RbUOCl$_4$ (C2/m)
functional: r²SCAN+rVV10
nearest neighbours (U–O): 2.06 Å
nearest neighbours (U–Cl): 2.57 Å
nearest neighbours (Rb–Cl): 3.34 Å

TaNbRhCu (Pmmm)
functional: DFT-r2SCAN
nearest neighbours (Rh–Cu): 2.77 Å
nearest neighbours (Ta–Nb): 2.77 Å